Calculated properties

r²SCAN run on Ga3Ni2Ru (space group P4/mmm), (110) slab, 8.5 Å thick finished: work function = 4.81 eV